Calculated properties

Sc3CoMn2 (P4/mmm) by r²SCAN => net magnetization 1.00 μ_B/atom
TiRhCoIn (I-4m2) by OFR2 => electronic density of states near the Fermi level (within about 0.4 eV) 0.423 states/eV per atom, largest atomic spin magnetic moment 1.233 Bohr magnetons
ordered Ti0.5Zr0.5N (P-6m2) by PBEsol+DMFT => long-time d-shell moment in the paramagnet (maximum over sites) 0.062 Bohr magnetons, largest instantaneous d-shell magnetic moment 1.392 Bohr magnetons, quasiparticle mass enhancement factor m*/mb 1.083
Mo3Al2 (P4/mbm) by r²SCAN => crystal density 7.466 g cm⁻³, ⟨dNN⟩ 2.531 Å, lattice parameter a 6.742 Å, c-axis lattice parameter 3.345 Å, average distance from the Al site to its first coordination shell 2.473 Å